{"formula": "ferroelectric lithium tantalate", "sg": "R3c, no. 161", "case": "titanium-for-lithium substitution (TiLi)", "xc": "DFT-r2SCAN", "nearest-neighbor Ti-O distance (charge state +3) [Å]": 1.91, "Ti off-site displacement, q = +3 [Å]": 0.11, "nearest-neighbor Ti-O distance (charge state +2) [Å]": 2.01, "Ti off-site displacement, q = +2 [Å]": 0.19, "nearest-neighbor Ti-O distance (charge state 0) [Å]": 2.07, "Ti off-site displacement, q = 0 [Å]": 0.34}
{"formula": "Rh (rhodium metal)", "sg": "Fm-3m, no. 225", "case": "Si randomly substituted for Rh, 5.8 per 100 lattice sites, atoms at rest, averaged over directions", "xc": "r²SCAN + Kubo-Greenwood on PBEsol geometries", "remark": "not checked against measurements", "electrical resistivity in the T → 0 limit [micro-ohm cm]": 21.1, "concentration-normalised residual resistivity of the defects [μΩ cm per % of sites]": 3.7}
{"formula": "low-density amorphous InGaZnO₄ (4.75 g/cm³)", "case": "O atom (bonded to 2 Ga and 1 Zn; 3.78 Å from the defect) at interstitial H (charge -1; as a hydroxyl; nearest metals Ga at 2.3 Å, In at 2.6 Å, Zn at 3.0 Å, Ga at 3.1 Å and In at 3.1 Å)", "xc": "DFT-r2SCAN", "remark": "such values missed their lab check; a learned potential made the glass; metals trap two of the electrons, and in HSE06 such forms are almost never as stable as charge +1", "¹⁷O NMR quadrupolar coupling parameter C_Q [MHz]": 5.88, "asymmetry parameter of the nuclear quadrupole interaction": 0.18}
{"formula": "α-cristobalite SiO2(101) with 4.9 single silanols per nm²", "case": "surface O atom (bonded to Si, and to Hf of the adsorbate; 0.4 Å below the adsorbate-free surface's top heavy atom) beside the adsorbed product of the step O-Hf(NEtMe)2(OH)* + H2O → O-Hf(NEtMe)(OH)2* + HNEtMe (earlier: Hf(NEtMe)4 binds at O-H and loses NEtMe as HNEtMe, then H2O replaces the grafted group's NEtMe with OH, releasing HNEtMe), coverage 0.61 per nm²", "xc": "HSE06 ΔSCF on r²SCAN+rVV10 geometries", "remark": "its lab check passed, but had no case like this; the product may have lower forms", "oxygen 1s ionisation energy referred to the adsorbate-free surface's vacuum level after calibration against a single measured line [eV]": 536.92, "O 1s chemical shift referenced to the substrate's own O 1s line [eV]": -1.03}
{"formula": "CCHC(CC)CHCHCC/Ru(0001)", "xc": "optB88-vdW//rev-vdW-DF2", "remark": "the same calculation in rev-vdW-DF2 missed its lab check", "formation energy referenced to gas-phase CH₄ and H₂ [eV]": 10.20}
{"formula": "one sulfur atom incorporated on the silicon sublattice of CoSi at 0.6 Å below the Co/Si-terminated (100) face", "case": "S relaxes off the site", "xc": "r²SCAN+rVV10 on rescaled rev-vdW-DF2 geometries", "remark": "the same calculation in rev-vdW-DF2 missed its lab check on pure metals; the slab may have a lower magnetic state; the clean slab may be magnetic", "ΔE for host + H₂S(g) → host with S replacing one Si + H₂(g) + Si(s) [eV]": 0.43}
{"formula": "substitutional Bi on the N site (Bi_N) in freestanding monolayer h-BN", "xc": "r²SCAN+rVV10", "remark": "the conduction band edge is a weakly bound state; such values missed their lab check", "(1+/0) charge transition level below the CBM [eV]": 5.25, "(0/1-) charge transition level below the CBM [eV]": 0.41}
{"formula": "silicon-I", "case": "carbon in an interstitial position (Cᵢ), charge -1, spin 1/2, about Cs symmetry, nucleus: Si with 4 Si at 2.37 to 2.44 Å, 3.36 Å from the atom with the most spin", "xc": "PBEsol on HSE06 geometries", "remark": "the isotropic part lacks core polarization", "²⁹Si isotropic hyperfine coupling constant [MHz]": -50.5, "anisotropic ²⁹Si hyperfine constant b (A∥ = a + 2b) [MHz]": 1.13}
{"formula": "MoBr₄* + B* -> MoBr₃* + BBr* on Mo (110)", "xc": "harmonic transition-state theory on rev-vdW-DF2", "remark": "this method missed its lab check on barriers; only an estimate, as no saddle converged; a reactant or product has no intact minimum; further bonds break past the saddle", "log10 of the forward rate coefficient in s⁻¹ per surface site at 200 °C, for unit coverages of the reactants": 3.7, "log10 of the forward rate coefficient in s⁻¹ per surface site at 300 °C, for unit coverages of the reactants": 5.2, "log10 of the forward rate coefficient in s⁻¹ per surface site at 400 °C, for unit coverages of the reactants": 6.3}
{"formula": "aqueous [NbO(C5H7O2)(OH)2(H2O)]", "case": "distorted octahedral, singlet, ligand bound by 2 carbonyl O; ligand, in any protonation state: acetylacetonate", "xc": "ωB97M-V/SMD//B3LYP-D4 with no outer waters", "partial charge on Nb from IAO population analysis [e]": 1.81, "intrinsic atomic orbital charge on the acetylacetonate ligand [e]": -0.37, "mean q_IAO per OH ligand [e]": -0.43, "IAO fragment charge of coordinated H2O [e]": 0.11, "IAO atomic charge of the oxido ligand [e]": -0.69, "IAO charge on the most positive H [e]": 0.429}
{"formula": "perovskite SrTiO3 with 1 Ba for Sr in 4 formula units", "case": "(001) film at +3% biaxial strain, space group Pmm2, pseudocubic axes a ≤ b", "xc": "PBEsol on r²SCAN+rVV10 geometries", "remark": "this method missed its lab check; for one orientation of the dopants; its symmetry isn't settled", "ion-clamped dielectric constant in the a direction": 5.43, "high-frequency dielectric constant along b": 5.43, "ε_∞ (E ∥ c)": 5.99}
{"formula": "NiClBr⁺ → Cl⁺ + NiBr in the gas phase", "xc": "ωB97M-V//ωB97X-D3(BJ)", "remark": "not checked against measurements; a ground state's spin is unsure", "0 K dissociation energy [eV]": 5.88}